An O atom (bonded to 2 In and 2 Zn at 2.00 to 2.33 Å) in non-crystalline In-Zn oxide of metal composition In:Zn = 1:1 (undefected host, quenched structure no. 1) was studied in DFT-r2SCAN (remark: such values missed their lab check; a learned potential made the glass), where its C_Q(¹⁷O) equals 1.83 MHz and its quadrupolar asymmetry equals 0.83.

An O atom (neighbours Zn at 1.96 Å (which has 4 O), Zn at 2.05 Å (4 O), In at 2.07 Å (5 O), Zn at 2.36 Å (5 O), Zn at 2.44 Å (5 O)) in non-crystalline In-Zn oxide of metal composition In:Zn = 1:3 (undefected host, quenched structure no. 2) was studied in DFT-r2SCAN (remark: not checked against measurements; a learned potential made the glass), where its initial-state chemical shift of the O 1s binding energy from its mean in the defect-free film equals 0.12 eV.

Within PBEsol ΔSCF on r2SCAN geometries, a complex of an oxygen interstitial and germanium at the gallium position in β-gallium oxide in C2/m, #12 (charge -1, on the Ga site with 4 O at 1.84 to 1.87 Å, atom: Ga with 5 O at 1.87 to 1.95 Å, 1.9 Å from the defect) (remark: such values missed their lab check, which had only other elements) is found to have a Ga 2p XPS chemical shift vs. the equivalent site in the defect-free crystal of -0.76 eV and a ΔEB(Ga 2p) relative to the perfect-crystal Ga site average of -0.69 eV.

Within ωB97X-D3(BJ), the reactant complex of the gas-phase ligand exchange TaCl5 + Al(C2H5)3 → Ta(C2H5)Cl4 + Al(C2H5)2Cl (singlet) is found to have a d(Al–Cl) for the bond formed by the reaction of 2.52 Å and a Mayer bond order of the Al–Cl bond formed in the reaction of 0.35.

Within rev-vdW-DF2//r2SCAN+rVV10, the reaction O-H* + O-SiH2(NHtBu)* → (O)2SiH2* + tBuNH2 (later ligand exchange; following O-H* + SiH2(NHtBu)2 → O-SiH2(NHtBu)* + tBuNH2; the grafted Si is bonded to one O of the surface) on amorphous InGaZnO₄ with 6.9 OH/nm² (A = 1.16 nm² per surface cell) (remark: not checked against measurements; may be largely strain; one patch of a glass that a learned potential made; other bonds change too) is found to have a reaction energy to the separated products of 1.17 eV and a ΔE_des of the gaseous product of 0.61 eV.

the binding of C₂F₃O₂⁻ to [Cu(H₂O)₄]⁺ in water to form [Cu(C₂F₃O₂)(H₂O)₃] and H₂O (ligand, in any protonation state: trifluoroacetate) was studied in r2SCAN-D4/SMD//B3LYP-D4 with no outer waters (remark: the same calculation in ωB97M-V/SMD missed its lab check; the method's mean absolute error on like measurements is 8.8 log units), where its decadic logarithm of the complexation constant at 25 °C equals 2.7.

Within DFT-r2SCAN, sulfur at the oxygen position in rocksalt magnesium oxide (zero net charge) is found to have a S–Mg interatomic distance (6 closest Mg neighbours) of 2.27 Å and a S–Mg stretching force constant for the 6 nearest Mg neighbors of 8.2 eV/Å².

Within RPBE//rev-vdW-DF2, the conversion of adsorbed CH₂CHC(O)CHCCHC and adsorbed oxygen into adsorbed CHCHC(O)CHCCHC and adsorbed OH on Ru(0001) (remark: not checked against measurements) is found to have an energy of reaction with all species adsorbed separately of 0.49 eV.

An In atom (bonded to 6 O; 3.25 Å from the defect) at an O vacancy (charge 0; the missing O was bonded to 3 In; nearest metals In at 1.9 Å, In at 2.5 Å, In at 2.5 Å, In at 3.1 Å and In at 3.3 Å) in amorphous In-Zn oxide (In:Zn = 5:1) was studied in DFT-r2SCAN (remark: such values missed their lab check, which had only other elements; a learned potential made the glass; it may ionize in a larger cell), where its ¹¹⁵In NQCC (C_Q) equals 186 MHz and its quadrupolar asymmetry equals 0.50.

Ir on Cu's site at the top of the slip by 1/6[11-2] on (111) in cubic Cu (copper) in Fm-3m, #225 was studied in DFT-r2SCAN (remark: not checked against measurements), where its ΔE_seg (site adjacent to the fault plane, nearest position, negative = segregation favored) equals 0.007 eV, its E_seg at the most stable site near the fault, negative for binding equals -0.009 eV and its change in fault energy per 1% of sites, estimated for a dilute random solid solution equals 0.7 mJ/m².

Within ωB97M-V/C-PCM//B3LYP-D4, the aqueous cleavage of the Si-O bond of Si(OH)2F-OSi(OH)3 (a cluster model of SiO2) by HO2⁻ (keeping its O-O bond) (3 further explicit waters, etchant at 1 mol/L, associative path) (remark: this method missed its lab check) is found to have a G_rel of the reactant complex (RC) at 25 °C, with the infinitely separated reactants set to zero of -39.8 kJ/mol, a G(TS1) − G(separated reactants) for Si–O formation at 25 °C of -11.1 kJ/mol, a ΔG of the adduct intermediate with respect to the separate reactants at 25 °C of -36.5 kJ/mol, a relative free energy of TS2 at 25 °C (Si-O cleavage, separated reactants taken as zero) of 13.3 kJ/mol and a relative Gibbs energy of the post-reaction complex (25 °C, separated reactants as zero) of -29.5 kJ/mol.

Within DFT-r2SCAN, Ga on Al's site at the threading edge (a-type) dislocation in hexagonal AlN (aluminum nitride) in P6₃mc, #186 (Burgers vector 1/3⟨11-20⟩, line along [0001], glide plane (1-100), core structure: 4 ring, one defect per 10.0 Å of line) (remark: this method missed its lab check in Si; the clean core has a lower form, which was corrected for; the core shifts or is rebuilt, so it depends on the defects' spacing) is found to have a defect–dislocation interaction energy at defect charge q = 0, with attraction counted as positive of 0.41 eV.

gaseous InH2(NHMe) (name: dihydrido(methylamido)indium) was studied in binary-encounter-Bethe (BEB) theory on Hartree-Fock orbitals with an ωB97M-V threshold (remark: not checked against measurements), where its total EI cross section (10 eV) equals 0.283 Å², its total EI cross section (12 eV) equals 0.765 Å², its total EI cross section (15 eV) equals 1.91 Å², its total EI cross section (20 eV) equals 4.12 Å², its total EI cross section (30 eV) equals 7.10 Å² and its total EI cross section (50 eV) equals 9.71 Å².

Within PW6B95-D3(BJ)//ωB97X-D3(BJ), the reactant complex of the gas-phase reaction Si(CH3)3(N(CH3)2) + Si(OH)(NH2)3 → Si(CH3)3(OSi(NH2)3) + HN(CH3)2 (singlet; second reactant: a molecular model of a silanol on nitride; surface modeled: silicon nitride) (remark: not checked against measurements) is found to have an enthalpy change from the free reactants at 298 K of -34.1 kJ/mol.

tetragonal Ga₄La₃Cl in I4/mcm, #140 (r2SCAN lattice parameters and atomic positions) was studied in LAK, where its ρ₀λ product along a (constant mean free path approximation) equals 41.1 ×10⁻¹⁶ Ω m², its resistivity–mean free path product for transport along c, constant-λ approximation equals 29.1 ×10⁻¹⁶ Ω m² and its ratio λ/⟨σ⟩ of mean free path to direction-averaged conductivity (constant λ) equals 36.2 ×10⁻¹⁶ Ω m².

Within DD-PBE0 on HSE06 geometries, a tin vacancy defect in rutile tin dioxide (charge -2, spin 1, about Ci symmetry, nucleus: Sn with 6 O at 1.96 to 2.10 Å, 3.83 Å from the atom with the most spin, mean of 2 alike) (remark: this charge is never the stable one) is found to have a Voronoi spin population of the atom of 0.000 electrons.

Within r2SCAN-D4//ωB97X-D3(BJ), the gas-phase dissociative electron attachment e⁻ + Ru(CO)3(tBu-dad) → Ru(CO)3 + tBu-dad⁻ (tBu-dad: 1,4-di-tert-butyl-1,4-diazabutadiene) (remark: not checked against measurements) is found to have a 0 K thermochemical limit for the reaction of 2.53 eV.

the HfCl₃⁺ + NSi₂H₆ dissociation channel of isolated HfCl₃(NSi₂H₆)⁺ was studied in ωB97M-V//ωB97X-D3(BJ) (remark: not checked against measurements), where its 0 K dissociation energy equals 3.27 eV.

gaseous B(CF3)2 (name: bis(trifluoromethyl)boron) was studied in ωB97M-V//ωB97X-D3(BJ), where its cation relaxation energy (E_rearranged − E_neutral geometry) equals -4.90 eV.

Within ωB97M-V//ωB97X-D3(BJ), the gas-phase dissociation PH(OMe)⁺ → PH + OCH3⁺ (rearranged) (remark: not checked against measurements) is found to have a 0 K dissociation energy of 2.78 eV.

the reaction Rh(acac)(CO)2* → Rh(CH3C(O)CHC(CH2)O)(CO)2* + H* on Rh(111) precovered with 23.5 B per nm² (1.57 nm² cell, acac: acetylacetonate) was studied in r2SCAN+rVV10//rev-vdW-DF2 (remark: the same calculation in rev-vdW-DF2 missed its lab check on clean surfaces' barriers; the surface itself rearranges; the layer has a lower arrangement that the search missed; the barrier may be too high, as the path starts above the reactants' lowest state; the search may have missed a lower arrangement of the layer; the slab's lower magnetic state isn't used), where its forward activation barrier from the adsorbed reactant equals 2.41 eV.

Ta→Rh substitution (Ta in place of Rh) at the Σ3 (112)[1-10] symmetric tilt GB in CsCl-structure RhAl (areal solute density 1/0.87 nm⁻²) was studied in DFT-r2SCAN (remark: not checked against measurements), where its energy of the solute at its most stable segregation site minus that on a substitutional site in bulk RhAl equals -1.19 eV.

A complex of an interstitial hydrogen atom and an interstitial hydrogen atom in c-boron arsenide (charge 0, atom: As with 1 H at 1.50 Å and 3 B at 2.04 Å, 1.5 Å from the defect) was studied in HSE06 ΔSCF on r2SCAN geometries (remark: such values missed their lab check), where its ΔBE(As 3d) vs. defect-free bulk equals 0.04 eV.

Within ωB97X-D3(BJ), the gas-phase reaction MoO2Br2 + Si(OH)2(OSiH3)2 → MoO2(OSi(OH)(OSiH3)2)Br + HBr (second reactant: a molecular model of a geminal silanol; surface modeled: silica) is found to have a 298 K reaction entropy at 1 bar of -44.1 J/(mol K) and a zero-point energy correction to the reaction enthalpy of -9.3 kJ/mol.

Within transition-state theory on ωB97M-V//r2SCAN+rVV10, bis(ethylbenzene)molybdenum adsorbed on amorphous Si₃N₄ surface with 4.3 NH₂ nm⁻² and 4.3 NH nm⁻² (1.16 nm² periodic slab, gas held at 10 Pa) (remark: not checked against measurements; a structure isn't fully relaxed; crowded by its periodic images; one patch of a glass that a learned potential made; the slab has a lower form) is found to have a log10 of the equilibrium site occupancy (fraction of sites) by the intact molecule at 250 °C, neglecting reactions of -3.5.

Within r2SCAN+rVV10, the reaction [C4H9S]* + MoO2Cl2 → Cl* + [C4H9S]MoO2Cl at a full inhibitor layer of butanethiol (bound by BuSH → C4H9S* + ½ H2; 6.1 per nm²) on clean cobalt (0001) surface (A = 1.47 nm² per cell) (remark: not checked against measurements; the separated products may be too high) is found to have an energy of the separated products relative to the separated reactants of 1.29 eV.

Within r2SCAN ΔSCF on r2SCAN+rVV10 geometries, a C atom (in a molecule with no bond to the surface; bonded to H, C and N; 0.6 Å below the adsorbate-free surface's top heavy atom) of intact adsorbed imidazole on amorphous SiO₂ with a surface Si-CH₃ density of 4.1 nm⁻² (θ = 0.69 nm⁻²) (remark: not checked against measurements; one small patch, and a learned potential made the glass) is found to have a core-level C 1s binding-energy shift (relative to C bonded to H, C and N in gaseous imidazole, 1.37 and 1.37 Å from its heavy neighbours) of -1.28 eV, an initial-state part of the C 1s shift (relative to C bonded to H, C and N in gaseous imidazole, 1.37 and 1.37 Å from its heavy neighbours) of -0.33 eV and a final-state (screening) part of the C 1s shift (relative to C bonded to H, C and N in gaseous imidazole, 1.37 and 1.37 Å from its heavy neighbours) of -0.95 eV.

Within RPBE//rev-vdW-DF2, the reaction SiCl3CH3* → SiCl2CH3* + Cl* on Si-terminated IrSi(011) (axes b < a < c) (remark: further bonds break past the saddle; the reactant is unbound in this method, so this means little) is found to have a forward activation barrier from the adsorbed reactant of 1.17 eV.

CCN* → C2* + N* on the Si-terminated TaSi₂(10-12) surface was studied in r2SCAN+rVV10//rev-vdW-DF2 (remark: the same calculation in rev-vdW-DF2 missed its lab check; the surface itself rearranges), where its forward activation barrier from the adsorbed reactant equals 1.33 eV.

the TS of the oxidative addition Ru(C₆H₆)(g) + H₂(g) → RuH₂(C₆H₆)(g) (reaction path with spin multiplicity 3, step 2 of 2) was studied in ωB97X-D3(BJ), where its breaking H–H bond length equals 1.75 Å, its Mayer bond index of the scissile H–H bond equals 0.08 and its d(Ru–H) for the bond formed by the reaction equals 1.61 Å.

Within ωB97M-V/SMD//B3LYP-D4, Si nitride Si-N bond cleavage by F⁻ (Si(NH₂)₂F-NHSiH₃ cluster, water as solvent) (1 further explicit water, etchant at 1 mol/L, associative path) (remark: this method missed its lab check; the change with temperature is unreliable; with so few waters the separated reactants lie too high, so the etchant seems too reactive; ωB97M-V's Si-N barriers are far below those from measured etch rates) is found to have a Gibbs free energy of activation ΔG‡ at 80 °C for the greatest climb from the reactants or any previously reached minimum of 85.0 kJ/mol and a log10 of the Eyring rate constant per bond (s⁻¹) at 80 °C and 1 M etchant of 0.3.

Within harmonic transition-state theory on r2SCAN+rVV10//rev-vdW-DF2, the reaction W((CH3)3CN)* → W(CH3C(CH2)(CH3)N)* + H* on W(110) (remark: the same calculation in rev-vdW-DF2 missed its lab check on barriers; the barrier may be far too high, as the path may not begin at the reactant's lowest pose) is found to have a log10 of the reverse rate coefficient in s⁻¹ per surface site at 300 °C, for unit coverages of the reacting species of -1.3.